zinc-blende InP (space group F-43m), Be on In's site next to a vacancy of P, charge +2, atom: P with 1 Be at 2.14 Å and 3 In at 2.57 to 2.59 Å, 2.1 Å from the defect by HSE06 ΔSCF on r²SCAN geometries (remark: such values missed their lab check, which had only other elements; one k-point can split like atoms by about 0.3 eV) => binding-energy shift of the P 2p photoemission peak from its position in the defect-free material 0.36 eV